With GGA-PBE, we obtain for CdBe₄S₅ (space group I-4, #82) a mean atomic volume of 16.3 Å³ per atom.
With r²SCAN0, we obtain for calcium fluosilicate (space group R-3, #148) a calculated Eg^dir of 11.55 eV, a density of 2.82 g/cc and a formation energy with respect to competing phases of -79 meV/atom. In the lab, CaSiF6 (phase not stated) shows a density of 2.66 g/cm³ (291 K).
Calculations on YZrI₆ (space group P-1, #2) with r²SCAN+rVV10 yield a formation energy from the elements of -1.34 eV atom⁻¹.
With r²SCAN+rVV10, we obtain for TiAsTe (space group Immm, #71) a net spin moment of 0.00 μB/atom.
Calculations on LiTaMoO6 (space group Cm) with r²SCAN yield a density of 5.66 g/cc, a formation energy with respect to competing phases of 90 meV/atom and an E_coh of 6.06 eV atom⁻¹.
Calculations on MgTi₂O₄ spinel (space group Fd-3m, #227) with r²SCAN yield a density of 4.01 g/cc, a formation energy with respect to competing phases of 23 meV/atom, an E_coh of 6.30 eV atom⁻¹ and a DOS(EF) of 0.48 per eV per atom. Experimentally, MgTi2O4 (Fd-3m) has a density of 4.05 g/cm³ (spinel, pycnometry).
Calculations on CsTl₄I₅ (space group Cmcm, #63) with GGA-PBE yield a density of 5.70 g/cc, a formation energy with respect to competing phases of 27 meV/atom and an E_coh of 2.36 eV atom⁻¹.
With GGA-PBE, we obtain for FeBeB4 (space group F-43m) a net spin moment of 0.00 μB/atom.
Calculations on BaCu (space group P6₃/mmc, #194) with r²SCAN yield a formation energy from the elements of -0.04 eV atom⁻¹.
With r²SCAN, we obtain for BaSmIr (space group Pnma) a mean atomic volume of 29.6 Å³ per atom.
Calculations on Ba(ClO4)Cl (space group Pmn21) with HSE yield a calculated Eg^dir of 6.95 eV.
With r²SCAN+U, we obtain for NaCrTcO₄ (space group Pm, #6) a net spin moment of 0.00 μB/atom.
With r²SCAN, we obtain for cubic CaZrO3 (space group Pm-3m) a density of 4.28 g/cc, a formation energy with respect to competing phases of 198 meV/atom and an E_coh of 6.66 eV atom⁻¹. As measured, CaZrO3 (perovskite type, Pnma) has a density of 4.621 g/cm³ (X-ray cell volume).
With GGA-PBE, we obtain for Li₂MgBr₄ (space group Cmmm, #65) a net spin moment of 0.00 μB/atom.
Calculations on cubic monocalcium silicate perovskite (space group Pm-3m, #221) with r²SCAN0 yield a formation energy from the elements of -3.14 eV atom⁻¹. As measured, CaSiO3 (phase not stated) has a formation enthalpy of -1634.9 kJ/mol, or -3.3889 eV/atom (single crystal, 298 K).
Calculations on MoAlSi (space group P3₁12, #151) with r²SCAN yield a shear modulus G of 131.4 GPa and an E-modulus of 320 GPa.